Simulation summary

MgZrO3 (magnesium zirconate) [R-3, #148], (10-11) surface, 8.8 Å film by DFT (PBEsol) -> surface energy 1.48 J/m2